formula & case & method & remark & result \\
\hline
polar orthorhombic (Pca2_1) Hf₀.₅Zr₀.₅O₂, Y on 12.5% of cation sites, Ge on 6.25% of cation sites, compensating O vacancies on 3.12% of O sites & mechanically free, single Hf₁₃Zr₁₃Y₄Ge₂O₆₂ SQS, monodomain, long axis as 1, polarization as 3, sign of P taken from the fluorite reference & DFT-HSE06 & not checked against measurements; functionals disagree widely & piezoelectric coefficient d33 -1.7 pm/V; substrate-clamped piezoelectric response d33,f along c -2.77 pm/V \\
wurtzite AlN alloyed with Sc at 4.17% of the cation sites & zero stress, single Al₄₆Sc₂N₄₈ SQS, monodomain state & DFT-r2SCAN & - & piezoelectric coefficient d33 5.8 pm/V; piezoelectric coefficient d31 -2.3 pm/V; piezoelectric coefficient d15 -2.5 pm/V; substrate-clamped piezoelectric response d33,f along c 4.34 pm/V \\
wz-AlN:Ga,Y with 8.33% Ga and 8.33% Y as percentages of all cation sites & zero stress, single Al₄₀Ga₄Y₄N₄₈ SQS, monodomain state & DFT (LDA) & the same calculation in r2SCAN+rVV10 missed its lab check & piezoelectric coefficient d33 7.6 pm/V; piezoelectric coefficient d31 -3.2 pm/V; piezoelectric coefficient d15 -4.3 pm/V; substrate-clamped piezoelectric response d33,f along c 5.25 pm/V \\
wz-GaN:Li,Si with 12.5% Li and 25% Si as percentages of all cation sites & zero stress, single Ga₃₀Si₁₂Li₆N₄₈ SQS, monodomain state & r²SCAN+rVV10 & this method missed its lab check & piezoelectric coefficient d33 2.7 pm/V; piezoelectric coefficient d31 -1.3 pm/V; piezoelectric coefficient d15 -2.7 pm/V; substrate-clamped piezoelectric response d33,f along c 2.06 pm/V \\
wurtzite GaN with Zn on 4.17% of the cation sites and Ta on 2.08% of the cation sites & stress-free, one quasi-random Ga45Zn2TaN48 cell, single domain & r²SCAN+rVV10 & this method missed its lab check & piezoelectric coefficient d33 2.9 pm/V; piezoelectric coefficient d31 -1.5 pm/V; piezoelectric coefficient d15 -3.2 pm/V; substrate-clamped piezoelectric response d33,f along c 2.13 pm/V \\
wurtzite Al₀.₆₇Sc₀.₃₃N alloyed with In at 4.17% of the cation sites & zero stress, single Al₃₀Sc₁₆In₂N₄₈ SQS, monodomain state & r²SCAN+rVV10 & this method missed its lab check & piezoelectric coefficient d33 22.7 pm/V; piezoelectric coefficient d31 -8.3 pm/V; piezoelectric coefficient d15 -2.5 pm/V; substrate-clamped piezoelectric response d33,f along c 12.03 pm/V \\
polar orthorhombic (Pca21) Hf0.5Zr0.5O2 with C on 6.25% of the cation sites & stress-free, one quasi-random Hf15Zr15C2O64 cell, single domain, axis 1 the long one and 3 along the polarization as counted from fluorite & DFT-PBEsol & not checked against measurements & piezoelectric coefficient d33 -0.5 pm/V; piezoelectric coefficient d31 -2.7 pm/V; piezoelectric coefficient d32 -2.1 pm/V; piezoelectric coefficient d15 -2.7 pm/V; piezoelectric coefficient d24 7.3 pm/V; substrate-clamped piezoelectric response d33,f along c -2.05 pm/V \\
wurtzite AlN with Ca on 16.7% of the cation sites and Hf on 16.7% of the cation sites & stress-free, one quasi-random Al32Ca8Hf8N48 cell, single domain & r²SCAN+rVV10 & this method missed its lab check & piezoelectric coefficient d33 13.7 pm/V; piezoelectric coefficient d31 -5.7 pm/V; piezoelectric coefficient d15 -3.9 pm/V; substrate-clamped piezoelectric response d33,f along c 7.77 pm/V \\